{"compound": "Ca4Ag", "space_group": "I4/m", "method": "r2SCAN", "density of states within about 0.2 eV of the Fermi level [states/eV per atom]": 0.911}